First-principles data

At the PBEsol level, CsRbNa2Ti2O6 (#38) (uniaxially strained by +1.2% along [100]) shows a lowest Γ-point phonon frequency excluding acoustic modes (imaginary reported as negative) of 31.24 1/cm, a ⟨ε_∞⟩ of 3.556 and a long-wavelength index of refraction (isotropic average) of 1.886.